wurtzite GaN, (Mn_Ga–Si_Ga) defect complex, most stable geometry for each charge state by HSE06 hybrid DFT (remark: not checked against measurements) => hydrostatic strain-induced shift in formation energy for charge state q = 0 at ΔV/V = -1.5% -28 meV, hydrostatic strain-induced shift in formation energy for charge state q = 0 at ΔV/V = +1.5% 25 meV, strain-induced shift in formation energy under -2% in-plane biaxial strain on (001), charge state q = 0 -93 meV, strain-induced shift in formation energy under +2% in-plane biaxial strain on (001), charge state q = 0 50 meV, change in defect formation energy at -1% strain under uniaxial stress along [100] for charge state 0, most favorable orientation -14 meV, change in defect formation energy at +1% strain under uniaxial stress along [100] for charge state 0, most favorable orientation 10 meV
interstitial O in non-crystalline Ga-Zn oxide of metal ratio Ga:Zn = 5:1, at a site where it relaxes in charge state 0 to a peroxide ion, with O–Ga bonds of 1.94 and 2.03 Å on one O and 1.91 and 2.08 Å on the other by r2SCAN meta-GGA (remark: a learned potential made the glass; not checked against measurements, and a related check on crystals missed; a single hole may be bound too weakly; one site in one model; a lower form of another sort isn't counted) => correlation energy U -0.66 eV
α-cristobalite SiO2(101) with 4.9 single silanols per nm², reaction O-H* + SiH2(NMe2)2 → O-SiH2(NMe2)* + HNMe2 (first ligand exchange), 1.63 nm² cell by r2SCAN+rVV10 (remark: other bonds change too) => vibrational zero-point energy of the separated products relative to the separated reactants 0.02 eV
sinoite (Si2N2O), (B_Si–O_N) defect complex, charge +1, spin 1/2, about C1 symmetry, nucleus: Si with 1 O at 1.61 Å and 3 N at 1.70 to 1.84 Å, 1.84 Å from the atom with the most spin by r2SCAN on HSE06 geometries => ∫(ρ↑ − ρ↓) dV over the atom's Voronoi cell -0.011 electrons
a shorted capacitor of polar (Pca21) HfO2 (001) between Mo(110) electrodes, 8 cation planes thick, bcc Mo strained to fit the film, abrupt single-domain model, polarization counted from cubic fluorite, with 1 O removed for each outermost cation at its top interface, polarized away from the top interface by LDA on r2SCAN+rVV10 geometries (remark: not checked against measurements) => top-interface n-type SBH change from its stoichiometric value -0.26 eV
gaseous SnCl3(OEt), name: trichloro(ethoxo)tin by binary-encounter-Bethe (BEB) theory on Hartree-Fock orbitals with an ωB97M-V threshold (remark: this method missed its lab check) => maximum of the total ionization cross section σ_ion(E) for electron collisions 18.2 Å²
GaP (F-43m) with C replacing 1.56% of the P atoms (3.9×10²⁰ cm⁻³), periodically repeated neutral dopants, lattice constants fixed at the undoped r2SCAN values, no SOC by r2SCAN meta-GGA (remark: the same calculation in HSE06 missed its lab check) => hole Drude effective mass 0.448 m_0, ħω_p 1.09 eV
2H-AlN, (Be_Al–Be_Al) defect complex, charge -1, spin 1/2, about Cs symmetry, nucleus: Al with 4 N at 1.87 to 1.91 Å, 1.88 Å from the atom with the most spin, mean of 2 alike by HSE06 hybrid DFT (remark: the isotropic part lacks core polarization) => ²⁷Al principal hyperfine constant A_ii (smallest in magnitude) -27.9 MHz, intermediate-magnitude principal component of A(²⁷Al) -30.8 MHz, largest-magnitude principal value of the ²⁷Al hyperfine tensor -31.2 MHz
Si dangling bond (backed by three C) with N in place of the Si near the interface of SiO2 on the polar faces of 4H-SiC (model 3), d = 0.7 Å into 4H-SiC, interface 1: SiO2/Si-face 4H-SiC(0001) by r2SCAN meta-GGA (remark: one site in one model; shallow levels aren't counted) => thermodynamically stable charge state with E_F at the 4H-SiC valence band maximum 1 e, equilibrium charge state at E_F = E_C in 4H-SiC 0.00 e
Sn substituting for Ir at the Σ3 (112)[1-10] symmetric tilt grain boundary in CsCl-type IrAl, substituting on the most open Ir site, one solute atom per 0.88 nm² by r2SCAN meta-GGA (remark: not checked against measurements) => E_seg relative to a substitutional site in bulk IrAl (negative if bound) -0.75 eV
amorphous In-Ga mixed oxide with a molar In-to-Ga ratio of 1:2, O atom (bonded to 1 In and 2 Ga; 3.88 Å from the defect) at an O vacancy (charge +2; the missing O was bonded to 1 In and 2 Ga; nearest metals Ga at 1.8 Å, In at 2.1 Å, Ga at 2.6 Å, Ga at 3.2 Å and In at 3.3 Å) by HSE06 on r2SCAN geometries (remark: such values missed their lab check; a learned potential made the glass; includes a lasting rearrangement of the glass) => ¹⁷O quadrupolar coupling constant C_Q 6.63 MHz
Pd monomer at an A step (square microfacet) on Os(0001) by RPBE (remark: the same calculation in r2SCAN+rVV10 missed its lab check on barriers) => upper-terrace diffusion barrier (hopping) 0.199 eV, diffusion barrier for hopping along the lower step edge 0.618 eV, step-descent barrier by hopping, from the upper step edge 0.435 eV, Ehrlich-Schwoebel (ES) barrier, hopping mechanism, as descent saddle minus terrace saddle -0.011 eV
gaseous FeI2(CO)4, name: tetracarbonyldiiodoiron by binary-encounter-Bethe (BEB) theory on G0W0 levels//ωB97X-D3(BJ) (remark: not checked against measurements) => total cross section for ionization by electron impact at 10 eV 0.651 Å², total cross section for ionization by electron impact at 12 eV 2.70 Å², total cross section for ionization by electron impact at 15 eV 5.67 Å², total cross section for ionization by electron impact at 20 eV 10.2 Å², total cross section for ionization by electron impact at 30 eV 17.7 Å², total cross section for ionization by electron impact at 50 eV 23.7 Å²
β-Ga2O3 (C2/m), Be on Ga's site next to Ca on Ga's site, charge 0, on the Ga site with 4 O at 1.84 to 1.87 Å and the Ga site with 6 O at 1.94 to 2.08 Å by r2SCAN meta-GGA => net Bader charge of one gallium atom located 4.3 Å from the centre of the defect 1.95 e, net Bader charge of one oxygen atom located 4.7 Å from the centre of the defect -1.30 e
SiH4(ads) → SiH3(ads) + H(ads) on Mo3Si(110) (Si termination, Br precoverage 7.4 nm⁻²), supercell area of 1.35 nm² by optB88-vdW//rev-vdW-DF2 (remark: the same calculation in rev-vdW-DF2 missed its lab check on clean surfaces' barriers) => E_TS − E_IS, with the adsorbed reactant as initial state 0.86 eV, E_a,app (from the gas-phase reactant) 0.61 eV
polar orthorhombic (Pca21) HfO2 with Ce on 12.5% of the cation sites, (001) film at 0% biaxial strain, one quasi-random Hf28Ce4O64 cell, uniform polarization reversal with oxygen crossing the cation planes, through Pbcm by DFT-LDA (remark: not checked against measurements) => polarisation switching barrier 163.8 meV per formula unit, energy offset of the reversed-polarization state from the starting state, without dopant migration -0.3 meV per formula unit, P_sp (half the switching charge along c) 71.8 μC/cm2